DFT results

formula, symmetry, method, result
MnSn2I6, "P-31m, #162", r2SCAN+U+rVV10, elastic constant (C11) 35.4 GPa; elastic constant (C12) 12.1 GPa; elastic constant (C13) 8.2 GPa; elastic constant (C33) 20.3 GPa; elastic constant (C44) 5.4 GPa; elastic constant (C15) 2.8 GPa
Cu3Ni2RhO6, C2/m, r2SCAN+U, elastic constant (C44) 23.1 GPa; elastic constant (C55) 23.5 GPa; elastic constant (C66) 53.5 GPa; elastic constant (C15) 2.6 GPa; elastic constant (C25) -2.8 GPa; elastic constant (C35) -1.5 GPa
Ni3Cu, "I4/mmm, #139", DFT (r2SCAN), elastic constant (C11) 272 GPa; elastic constant (C12) 171 GPa; elastic constant (C13) 174 GPa; elastic constant (C33) 267 GPa; elastic constant (C44) 131 GPa; elastic constant (C66) 127 GPa
Ni2CoV2O8, "Cmce, #64", r2SCAN+U, elastic constant (C44) 62.6 GPa; elastic constant (C55) 72.6 GPa; elastic constant (C66) 64.3 GPa
CaAuF5, "P-1, #2", DFT (r2SCAN), elastic constant (C24) -6.0 GPa; elastic constant (C25) 1.0 GPa; elastic constant (C26) 0.1 GPa; elastic constant (C34) 1.3 GPa; elastic constant (C35) -10.9 GPa; elastic constant (C36) -0.9 GPa
AuSb2F12, P-1, r2SCAN+rVV10, elastic constant (C44) 11.5 GPa; elastic constant (C55) 15.3 GPa; elastic constant (C66) 5.3 GPa; elastic constant (C14) -2.3 GPa; elastic constant (C15) -2.1 GPa; elastic constant (C16) -1.6 GPa
Sc2(SeO4)3, "P2_1/c, #14", DFT (r2SCAN), elastic constant (C11) 67.6 GPa; elastic constant (C12) 36.5 GPa; elastic constant (C13) 3.9 GPa; elastic constant (C22) 94.8 GPa; elastic constant (C23) 16.0 GPa; elastic constant (C33) 61.7 GPa
Sc3Ru2Ir, P4/mmm, DFT (r2SCAN), elastic constant (C11) 278 GPa; elastic constant (C12) 103 GPa; elastic constant (C13) 102 GPa; elastic constant (C33) 280 GPa; elastic constant (C44) 57.3 GPa; elastic constant (C66) 61.4 GPa
K2Th(AsO4)2, "P2_1/c, #14", DFT (r2SCAN), elastic constant (C46) 2.1 GPa
Y4Ga5Si2, P2/m, DFT (r2SCAN), elastic constant (C11) 117 GPa; elastic constant (C12) 64.8 GPa; elastic constant (C13) 46.6 GPa; elastic constant (C22) 129 GPa; elastic constant (C23) 54.6 GPa; elastic constant (C33) 146 GPa
HI3O8, "P2_1/c, #14", r2SCAN+rVV10, elastic constant (C44) 18.9 GPa; elastic constant (C55) 23.4 GPa; elastic constant (C66) 22.1 GPa; elastic constant (C15) 6.8 GPa; elastic constant (C25) -2.5 GPa; elastic constant (C35) 16.7 GPa
In4Sn5, "C2/m, #12", DFT (r2SCAN), elastic constant (C44) 18.5 GPa; elastic constant (C55) 18.0 GPa; elastic constant (C66) 13.9 GPa; elastic constant (C15) 0.0 GPa; elastic constant (C25) -0.6 GPa; elastic constant (C35) 0.6 GPa
C4H8Cl3MoO2, P-1, r2SCAN+rVV10, elastic constant (C11) 22.2 GPa; elastic constant (C12) 14.0 GPa; elastic constant (C13) 6.5 GPa; elastic constant (C22) 22.4 GPa; elastic constant (C23) 6.0 GPa; elastic constant (C33) 27.8 GPa
C11H9N5S, P-1, r2SCAN+rVV10, elastic constant (C24) -15.4 GPa; elastic constant (C25) 0.7 GPa; elastic constant (C26) -1.9 GPa; elastic constant (C34) -28.8 GPa; elastic constant (C35) 4.3 GPa; elastic constant (C36) -4.2 GPa
C6H12O, "Pc, #7", r2SCAN+rVV10, elastic constant (C46) -1.2 GPa
Y4Cu7O16, "P-1, #2", DFT (r2SCAN), elastic constant (C45) -6.7 GPa; elastic constant (C46) -8.9 GPa; elastic constant (C56) -14.8 GPa
MnRhZn6, "Fm-3m, #225", DFT (r2SCAN), elastic constant (C11) 163 GPa; elastic constant (C12) 102 GPa; elastic constant (C44) 74.4 GPa
C6H16Cl2N2O3, "P2_1, #4", r2SCAN+rVV10, elastic constant (C44) 5.0 GPa; elastic constant (C55) 3.3 GPa; elastic constant (C66) 4.3 GPa; elastic constant (C15) 2.3 GPa; elastic constant (C25) 0.8 GPa; elastic constant (C35) -1.1 GPa
CaNi2Ga5, "Immm, #71", DFT (r2SCAN), elastic constant (C11) 152 GPa; elastic constant (C12) 62.5 GPa; elastic constant (C13) 32.3 GPa; elastic constant (C22) 160 GPa; elastic constant (C23) 70.5 GPa; elastic constant (C33) 150 GPa
La6Sb3AsSe2, C2/m, r2SCAN+rVV10, elastic constant (C44) 66.6 GPa; elastic constant (C55) 29.4 GPa; elastic constant (C66) 26.9 GPa; elastic constant (C15) 18.7 GPa; elastic constant (C25) -9.9 GPa; elastic constant (C35) -7.9 GPa
WTeCl9, "P-1, #2", r2SCAN+U+rVV10, elastic constant (C44) 10.6 GPa; elastic constant (C55) 5.4 GPa; elastic constant (C66) 6.8 GPa; elastic constant (C14) 0.0 GPa; elastic constant (C15) 2.3 GPa; elastic constant (C16) -0.8 GPa
C13H8BrClFNO, "P-1, #2", r2SCAN+rVV10, elastic constant (C45) -3.2 GPa; elastic constant (C46) 4.1 GPa; elastic constant (C56) -3.2 GPa
Ba2MnScTe5, "Cmc2_1, #36", r2SCAN+rVV10, elastic constant (C11) 65.5 GPa; elastic constant (C12) 21.5 GPa; elastic constant (C13) 30.1 GPa; elastic constant (C22) 38.1 GPa; elastic constant (C23) 25.0 GPa; elastic constant (C33) 45.4 GPa
Ag2MgGeO4, "I-4, #82", DFT (r2SCAN), elastic constant (C11) 124 GPa; elastic constant (C12) 112 GPa; elastic constant (C13) 91.8 GPa; elastic constant (C33) 107 GPa; elastic constant (C44) 9.3 GPa; elastic constant (C66) 33.3 GPa